TiN(001)/a-HfO2/TiN(001) MIM structure with 5.2 added oxygen atoms per nm², Ti atom (bonded to 2 O at 1.85 to 2.20 Å and 4 N at 2.07 to 2.15 Å; bonded to the added O; in the electrode's outer plane) at O on N's site (in the electrode's outer plane) in a stack | PBEsol ΔSCF on r2SCAN geometries (remark: atoms' shifts narrowly missed their lab check; one small model of the interface; the stack has a lower, rebuilt form) | Ti 2p binding energy shift with respect to the same atom without the defect 0.04 eV | Ti 2p initial-state shift referenced to the same atom without the defect 0.10 eV | screening part of the defect-induced Ti 2p core-level shift (same atom, with vs. without the defect) -0.06 eV